First-principles data

At the HSE06 level, A15 V3Al (uniaxially strained by -0.75% along [110]) shows a density of states within about 0.2 eV of the Fermi energy of 0.502 states/eV per atom, a spin polarization near the Fermi level of -58.81 % and a maximum site-projected spin moment of 1.045 μ_B.
At the PBEsol level, ordered Ta0.5Nb0.5Mo (#123) shows a density of states within about 0.2 eV of the Fermi energy of 0.620 states/eV per atom, an avg. Fermi velocity vF of 6.923 10⁵ m/s, a Hill-averaged shear modulus GH of 88.67 GPa, a polycrystalline Young's modulus (Hill) of 236.8 GPa, an elastic stiffness constant C11 of 410.1 GPa and an elastic stiffness constant C12 of 160.1 GPa.